| Formula | Symmetry | System | Functional | Remark | Result |
|---|---|---|---|---|---|
| Be₁₂Nb | I4/mmm | neutral Be-site vacancy (10-fold site), supercell of 52 atoms | r²SCAN | - | average DOS within approximately ±0.4 eV of the Fermi level 0.198 states/eV per atom |
| Y3Sc3AsS5 | Cm | - | PET-MAD-S 1.6 (machine-learned potential) | - | formation energy from the elements -2.13 eV atom⁻¹ |
| Fe4Ge | I4/m | - | GGA-PBEsol | - | lattice parameter a 6.185 Å; unit cell dimension c 2.958 Å; density ρ 8.688 g cm⁻³; mean nearest-neighbour (NN) spacing 2.437 Å; separation of the closest pair of atoms 2.426 Å |
| CdCsInP₂ | C2/m | - | r²SCAN | - | volume 31.0 Å³/atom |
| Li₂N₂U(112̄0) surface | P3̄m1 | 6.9 Å thick | r²SCAN | - | average DOS within approximately ±0.2 eV of the Fermi level 0.300 states/eV per atom; spin polarization near the Fermi level 99.97 %; max. atomic spin moment ms 1.902 μ_B |
| TaSn2S3Te2Se | Cm | - | rev-vdW-DF2 | - | formation energy from the elements -0.47 eV atom⁻¹ |
| HfS₂Se₂Ta | P3m1 | Cl-for-S substitution (next to 3 Hf), sublattice concentration 1/8 | rev-vdW-DF2 | doubtful: it includes the strain energy of another functional's geometry | ΔE_sub 0.18 eV |
| HfZrCN | P3m1 | W substituting for Hf (next to 6 C), 1 in 8 | r²SCAN | - | average DOS within approximately ±0.4 eV of the Fermi level 0.270 states/eV per atom |
| La3BiSe2 | P-3m1 | (10-10) surface, 11.4 Å film | SCAN+rVV10 | - | work function φ 3.03 eV |
| VMoRu | P4/nmm | (100) surface, 7.5 Å film | rev-vdW-DF2 | doubtful: it includes the strain energy of another functional's geometry | surface energy 3.17 J/m^2 |
| Cu₂GeTe₃ | Cc | Bi-for-Ge substitution, sublattice concentration 1/6 | r²SCAN | - | average DOS within approximately ±0.4 eV of the Fermi level 0.275 states/eV per atom |
| PdSeTe(010) surface | P2₁/m | 9.8 Å thick | HSE12s | doubtful: it includes the strain energy of another functional's geometry | surface energy 0.54 J/m^2 |
| CuLaSrTe₃ | P2₁/m | - | HSE | - | lattice parameter a 9.412 Å; b-axis lattice constant 4.445 Å; unit cell dimension c 9.793 Å; density ρ 5.569 g cm⁻³; mean nearest-neighbour (NN) spacing 2.968 Å; conventional unit-cell parameter β 101.7 ° |
| CuRu₄Ti₅ | P4/m | neutral Ru-site vacancy, supercell of 30 atoms | HSE | - | average DOS within approximately ±0.4 eV of the Fermi level 0.470 states/eV per atom |
| GeO | Pca21 | sheet, 2 layers | HSEsol | - | VBM depth below vacuum 5.88 eV |
| W2MoSiC4 | P3m1 | neutral Si-on-Mo antisite, 32-atom cell, from the pure elements | r²SCAN | - | defect formation enthalpy ΔHf -0.27 eV |
| CuSn₂ | - | (001)-oriented film, t ≈ 12 Å, outermost Sn atoms replaced with In | HSE12 | - | theoretical band gap 0.00 eV |
| C₂NbTa(101) surface | I4₁/amd | 4.0 Å thick | r²SCAN+SOC | - | work function φ 3.25 eV |
| AlY₃ | Pm3̄m | - | PET-OMat-S (machine-learned potential) | - | volume 27.3 Å³/atom |
| BrCl₆CuK₂ | I4/mmm | - | GGA-PBEsol | - | formation energy from the elements -1.02 eV atom⁻¹ |
| Cu4Bi4Hf2O8Se3S | Amm2 | - | r²SCAN | doubtful | hole effective mass (harmonic mean over directions) 0.745 mₑ |
| GaSc₄SeTe₂ | P2/m | neutral Te-site vacancy (site 1 of 2), supercell of 32 atoms | r²SCAN+SOC | - | average DOS within approximately ±0.4 eV of the Fermi level 0.436 states/eV per atom |
| MgPt₄ScSi₂ | Amm2 | Pd-for-Pt substitution (site 2 of 2), sublattice concentration 1/12 | r²SCAN | - | average DOS within approximately ±0.4 eV of the Fermi level 0.291 states/eV per atom |
| CuBi | - | Ge substituting for Bi (11-fold site) in a sheet, 1 in 16 | GGA-PBEsol | doubtful | ΔE_sub 0.33 eV |